Simulation summary

Compound & Symmetry & Case & Method & Remark & Result \\
\hline
clean RuAl(110) & - & O atom (bonded to C and Al, and to Al of the surface) of intact adsorbed AlMe2(OiPr), surface coverage 1.00 nm⁻² & RPBE ΔSCF on r²SCAN+rVV10 geometries & not checked against measurements; at best metastable, as a reacted form is lower & core-level O 1s binding-energy shift (relative to O bonded to C and Al in gaseous AlMe2(OiPr), after adding the adsorbate-free surface's work function) -0.61 eV \\
La-doped HfO2/SiO2 on Si(001) & - & O atom (bonded to 2 Si at 1.61 to 1.62 Å with an angle of 125°; 2.3 Å into the amorphous SiO2 from the SiO2/HfO2 interface nearest the channel's upper face) in a stack & PBEsol ΔSCF on HSE06 geometries & atoms' shifts narrowly missed their lab check; one small model of the interface & O 1s core-level shift relative to the mean binding energy inside the amorphous SiO$_2$ on the channel's top face -0.11 eV; O 1s core-level shift in the initial-state approximation, relative to the average for atoms inside the amorphous SiO$_2$ covering the top face of the channel -0.13 eV; final-state contribution to the O 1s core-level shift relative to the mean line inside the amorphous SiO$_2$ on the upper face of the channel 0.02 eV \\
(101) surface of α-cristobalite SiO$_2$ with a single-silanol density of 4.9 nm⁻² & - & O atom (in BCl3HHfO2; bonded to B and Hf; accepting an H bond from O) of the adsorbed product of the step B-O-H* + HfCl4 → B-O-HfCl3* + HCl (earlier: BCl3 binds at O-H and loses Cl as HCl, then H2O replaces the grafted group's Cl with OH, releasing HCl (twice)), surface coverage 0.61 nm⁻² & PBEsol ΔSCF on r²SCAN+rVV10 geometries & not checked against measurements; the product may have lower forms & ΔBE(O 1s) vs. gas-phase H$_2$O (reference O bonded to 2 H) -2.65 eV \\
In-Ga-Zn oxide (amorphous, 1:2:1 metal atomic ratio) & - & O atom (of those within 4 Å) whose 1s level changes most at an O vacancy holding one H (charge -1; with two electrons trapped on metals) & r²SCAN ΔSCF & not checked against measurements; a learned potential made the glass; without the cell's charged background, about 0.2 eV higher per unit of positive charge; some sites may ionize in a larger cell; some sites aren't minima in HSE06; some sites include a lasting rearrangement of the glass; most sites are probably less stable than at charge +1 & average O 1s chemical shift from the mean oxygen binding energy in the defect-free film (12 sites) -0.28 eV; ΔBE(O 1s) relative to the O mean in the defect-free film (min of 12 sites) -0.95 eV; O 1s core-level binding energy shift relative to the O average in the defect-free film (maximum over 12 sites) 0.31 eV \\
rock-salt magnesium monoxide & - & point defect Ga$_{Mg}$, charge -1, atom: O with 5 Mg at 1.95 to 2.11 Å and 1 Ga at 2.32 Å, 2.3 Å from the defect & HSE06 ΔSCF on r²SCAN geometries & such values missed their lab check & O 1s core-level shift relative to the perfect crystal -1.25 eV \\
amorphous phase of InGaZnO$_4$ (3 K/ps quench) & - & O atom (neighbours Ga at 1.84 Å (which has 4 O), Ga at 1.86 Å (4 O), In at 2.19 Å (5 O)), defect-free, melt-quenched sample 2 & HSE06 ΔSCF on r²SCAN geometries & not checked against measurements; a learned potential made the glass & O 1s core-level binding energy shift relative to the O average in the defect-free film 0.41 eV \\
amorphous HfO2 on amorphous SiO2 & - & O atom (bonded to 1 H at 0.98 Å and 2 Si at 1.77 to 1.78 Å; bonded to the added H; 5.8 Å into the amorphous SiO2 from the interface) at interstitial H (charge +1; 5.7 Å into the amorphous SiO2 from the interface) in a stack & HSE06 ΔSCF & atoms' shifts narrowly missed their lab check; one small model of the interface; includes this model's interface dipole & O 1s core-electron binding energy shift (ΔCEBE), zeroed at the interior average of the amorphous HfO$_2$ film without the defect 5.38 eV \\
Mo(110)/a-Al$_2$O$_3$/Mo(110) & - & O atom (bonded to 3 Al at 1.83 to 1.91 Å and 1 Mo at 2.23 Å; 2.2 Å into the amorphous Al2O3 from the electrode's outer plane) in a stack & r²SCAN ΔSCF & atoms' shifts narrowly missed their lab check; one small model of the interface; the stack has a lower, rebuilt form; the shift's zero is unsure by a few tenths of an eV & ΔBE(O 1s) vs. the mean in amorphous Al$_2$O$_3$ at 3–5.5 Å from the metal -0.14 eV \\
amorphous ZrO2 on amorphous Al2O3 & - & O atom (bonded to 2 Zr at 1.97 to 2.00 Å with an angle of 144°; 6.2 Å from the defect's centre; 5.1 Å into the amorphous ZrO2 from the interface) at an O vacancy (charge 0; 1.7 Å into the amorphous ZrO2 from the interface) in a stack & r²SCAN ΔSCF on HSE06 geometries & atoms' shifts narrowly missed their lab check; one small model of the interface & O 1s core-electron binding energy shift (ΔCEBE), zeroed at the interior average of the amorphous ZrO$_2$ film without the defect -0.31 eV \\
In-Ga-Zn oxide (amorphous, 1:3:6 metal atomic ratio) & - & O atom (neighbours Ga at 1.87 Å (which has 4 O), Ga at 1.91 Å (4 O), Ga at 1.91 Å (4 O)), defect-free, melt-quenched sample 3 & HSE06 ΔSCF on r²SCAN geometries & not checked against measurements; a learned potential made the glass & O 1s core-level binding energy shift relative to the O average in the defect-free film 0.82 eV \\
Hf$_{0.5}$Zr$_{0.5}$O$_2$/SiO$_2$/(001) Si heterostructure & - & mean line of the regular O atoms inside the amorphous SiO2 on the channel's lower face in a stack & HSE06 ΔSCF & one small model of the interface; includes this model's interface dipole & O 1s core-level shift relative to the mean binding energy inside the amorphous SiO$_2$ on the channel's top face 0.00 eV \\
Si$_4$O$_5$N$_2$-on-silicon system with (001) substrate orientation & - & O atom (bonded to 2 Si at 1.59 to 1.76 Å with an angle of 162°; 2.2 Å from the defect's centre; 2.5 Å into the amorphous Si4O5N2 from the interface) at interstitial H (charge -1; 4.2 Å into the amorphous Si4O5N2 from the interface) in a stack & r²SCAN ΔSCF on HSE06 geometries & atoms' shifts narrowly missed their lab check; one small model of the interface & O 1s chemical shift relative to the same atom in the absence of the defect -1.93 eV \\
($\bar{1}$11)-oriented monoclinic HfO$_2$ after surface hydroxylation (2.3 × 10¹⁴ terminal and 2.3 × 10¹⁴ bridging OH groups/cm²) & - & O atom (in C12H27HfO3; bonded to C and Hf, and to Hf of the surface; one of 2 alike) of the adsorbed product of the step O-H* + Hf(OtBu)4 → O-Hf(OtBu)3* + tBuOH, surface coverage 0.76 nm⁻² & PBEsol ΔSCF on r²SCAN+rVV10 geometries & not checked against measurements; the product may have lower forms & core-level O 1s binding-energy shift (relative to O bonded to C and Hf in gaseous Hf(OtBu)4) 0.23 eV \\
SiO$_2$ on strained Si$_{0.75}$Ge$_{0.25}$(001) lattice-matched in plane to Si & - & O atom (bonded to 2 Si at 1.62 to 1.67 Å with an angle of 129°; 5.1 Å from the defect's centre; 0.8 Å into the amorphous SiO2 from the interface) at interstitial H (charge -1; 0.7 Å into the amorphous SiO2 from the interface) in a stack & r²SCAN ΔSCF on HSE06 geometries & atoms' shifts narrowly missed their lab check; one small model of the interface; the alloy is an ordered stand-in & O 1s chemical shift relative to the same atom in the absence of the defect -0.43 eV \\
amorphous Al$_2$O$_3$ on an amorphous InGaZnO$_4$ substrate & - & O atom (bonded to 1 Ga at 1.82 Å, 1 Al at 1.82 Å and 1 In at 2.15 Å; 2.6 Å from the defect's centre; 0.2 Å into the amorphous Al2O3 from the interface) at an O vacancy with added N (charge -1; 2.6 Å into the amorphous Al2O3 from the interface) in a stack & PBEsol ΔSCF on HSE06 geometries & atoms' shifts narrowly missed their lab check; one small model of the interface; includes a wider rearrangement of the stack & O 1s chemical shift relative to the same atom in the absence of the defect -0.12 eV; O 1s chemical shift due to initial-state effects, relative to the same atom in the defect-free system 0.00 eV; final-state (screening) contribution to the O 1s binding energy shift relative to the same atom in the defect-free structure -0.12 eV \\
amorphous HfO2 between TiN(001) electrodes with 5.2 more O per nm² & - & O atom (bonded to 3 Hf at 2.08 to 2.21 Å; 2.0 Å from the defect's centre; 5.0 Å into the amorphous HfO2 from the electrode's outer plane) at an O vacancy (4.2 Å into the amorphous HfO2 from the electrode's outer plane) in a stack & PBEsol ΔSCF on r²SCAN geometries & atoms' shifts narrowly missed their lab check; one small model of the interface; the stack has a lower, rebuilt form; includes a wider rearrangement of the stack & O 1s chemical shift relative to the same atom in the absence of the defect -0.15 eV; O 1s chemical shift due to initial-state effects, relative to the same atom in the defect-free system -0.13 eV; final-state (screening) contribution to the O 1s binding energy shift relative to the same atom in the defect-free structure -0.02 eV \\
In-Ga-Zn oxide (amorphous, 2:1:2 metal atomic ratio) & - & O atom (neighbours Ga at 1.86 Å (which has 5 O), Zn at 1.96 Å (4 O), In at 2.02 Å (5 O); 2.5 Å from the defect) at interstitial H (charge -1; as H on metal; nearest metals Zn at 1.7 Å, Zn at 1.7 Å, In at 2.7 Å, In at 3.2 Å and Zn at 3.4 Å) & LAK ΔSCF on r²SCAN geometries & not checked against measurements; a learned potential made the glass; usually not the lowest form at this charge; without the cell's charged background, about 0.2 eV higher per unit of positive charge & O 1s core-level binding energy shift relative to the O average in the defect-free film -0.86 eV \\
clean cubic TaN(100) in a distorted geometry & - & O atom (bonded to N, and to Ta of the surface) of intact adsorbed N2O, surface coverage 0.65 nm⁻² & PBEsol ΔSCF on r²SCAN+rVV10 geometries & not checked against measurements; the thin slab distorts; the surface is metastable, as it has a lower form; the slab is probably too thin, so it may be 0.4 eV off; at best metastable, as a reacted form is lower & chemical shift of the oxygen 1s binding energy relative to oxygen bonded to nitrogen in N$_2$O vapour, corrected by adding the work function of the adsorbate-free surface -7.36 eV \\
SiO$_2$-on-silicon system with (111) substrate orientation & - & O atom (bonded to 2 Si at 1.60 to 1.75 Å with an angle of 116°; 2.3 Å from the defect's centre; 1.0 Å into the amorphous SiO2 from the interface) at interstitial H (charge -1; 0.6 Å into the amorphous SiO2 from the interface) in a stack & HSE06 ΔSCF & atoms' shifts narrowly missed their lab check; one small model of the interface & O 1s chemical shift relative to the same atom in the absence of the defect -1.54 eV \\
amorphous In-Ga-Zn oxide (In:Ga:Zn = 1:1:4) & - & O atom (neighbours Zn at 1.92 Å (which has 4 O), Zn at 1.97 Å (4 O), In at 2.09 Å (4 O), In at 2.34 Å (6 O); 2.88 Å from the defect) at an O vacancy holding one H (charge +1; as H on metal; the missing O was bonded to 1 In, 1 Ga and 2 Zn; nearest metals Ga at 1.9 Å, Zn at 2.0 Å, In at 2.5 Å, Zn at 2.6 Å and Zn at 3.3 Å) & HSE06 ΔSCF on r²SCAN geometries & not checked against measurements; a learned potential made the glass; without the cell's charged background, about 0.2 eV higher per unit of positive charge & O 1s core-level binding energy shift relative to the O average in the defect-free film 0.22 eV \\
alpha-Al2O3 & R-3c & Si on Al's site next to a vacancy of O, charge -1, atom: O with 1 Si at 1.84 Å and 3 Al at 1.86 to 2.14 Å, 1.8 Å from the defect & PBEsol ΔSCF on r²SCAN geometries & such values missed their lab check & O 1s core-level shift relative to the perfect crystal -0.05 eV \\
(NH$_2$ + H)/Si(100)-(2×1) (one pair per dimer, all NH$_2$ on one side of the row) & - & O atom (bonded to 2 Si of the surface) of reacted MoO2Cl2 (split into Cl2MoO (on N) and O (on Si)), surface coverage 0.85 nm⁻² & r²SCAN ΔSCF on r²SCAN+rVV10 geometries & not checked against measurements; other products may be lower & O 1s binding energy shift relative to O bonded to Mo in gas-phase MoO$_2$Cl$_2$ -2.83 eV; initial-state contribution to the oxygen 1s chemical shift from oxygen bonded to molybdenum in MoO$_2$Cl$_2$ vapour -1.64 eV; O 1s final-state shift (screening part only) vs. Mo-bonded O in MoO$_2$Cl$_2$(g) -1.19 eV \\
amorphous In-Ga-Zn oxide (In:Ga:Zn = 3:2:1) & - & O atom (neighbours In at 2.06 Å (which has 6 O), In at 2.12 Å (5 O), In at 2.13 Å (6 O), In at 2.18 Å (6 O)), defect-free, quenched sample 1 & LAK ΔSCF on r²SCAN geometries & not checked against measurements; a learned potential made the glass & O 1s core-level binding energy shift relative to the O average in the defect-free film -0.40 eV \\
amorphous oxide of In and Ga in the atomic ratio 2:1 & - & O atom (neighbours Ga at 1.89 Å (which has 4 O), Ga at 1.89 Å (4 O), In at 2.27 Å (5 O), In at 2.47 Å (6 O)), defect-free, melt-quenched sample 1 & LAK ΔSCF on r²SCAN geometries & not checked against measurements; a learned potential made the glass & O 1s core-level binding energy shift relative to the O average in the defect-free film 1.06 eV \\